crystal	symmetry	system	theory	result
Zr2TiSi2	P4/mbm	(100) surface, 6.8 Å film	HSE06	theoretical electronic band gap 0.00 eV
GeLaRh(110) surface	I4_1md	t_film = 7.6 Å	HSE06	electron work function 3.45 eV
GaPd5Zr	P4/mmm	neutral Pd antisite on the Ga site (PdGa), 28-atom simulation cell, with respect to the elemental phases	optPBE-vdW	formation energy E_f 2.92 eV
Ag4Cu(001) surface	C2/c	t_film = 6.9 Å	r2SCAN	theoretical electronic band gap 0.00 eV